DFT results

Compound & Symmetry & System & Functional & Remark & Result \\
\hline
zirconium titanium palladium telluride (Zr2TiPdTe8) & Pm, monoclinic & 2D sheet, 1 layer & rVV10 & - & formation enthalpy -0.49 eV atom⁻¹ \\
Ta-W compound TaW4 & I4/m, tetragonal & (100) surface, 10.7 Å film & r²SCAN & - & density of states within about 0.2 eV of the Fermi energy 0.711 states/eV per atom \\
LiLaC2O6 & C2/c, monoclinic & - & r2SCAN+D3(BJ) & - & calculated maximum gap around the Fermi energy 5.105 eV; calculated electronic gap between occupied and empty levels 5.105 eV \\
barium gallium silicide (Ba2Ga3Si) & P-6m2, hexagonal & (11-20) surface, 6.5 Å film & r²SCAN & - & vacuum work function 3.09 eV \\
Pb4ZnSn3Se4Te4 & C2/m, monoclinic & - & MACE-MPA-0 (machine-learned potential) & - & Debye temperature (elastic) 168.3 K \\
SnSi7 & Pmm2 & Al substituting for Si (site 4 of 7), 1 in 28 & HSE06 & doubtful: it includes the strain energy of another functional's geometry & substitution energy 0.46 eV \\
zirconium tungsten germanide (Zr2WGe2) & P4/mbm, tetragonal & - & PET-OMAD-S (machine-learned potential) & - & elastic modulus C44 109.0 GPa; isotropic Poisson ratio (VRH) 0.259; longitudinal acoustic velocity (polycrystalline average) 5.372 km s⁻¹; isotropic aggregate VS 3.065 km s⁻¹; Debye temperature (elastic) 392.0 K \\
Sr-Mg-Al compound Sr3MgAl8 & R3m, rhombohedral & - & OFR2 & - & density of states within about 0.4 eV of the Fermi energy 0.541 states/eV per atom \\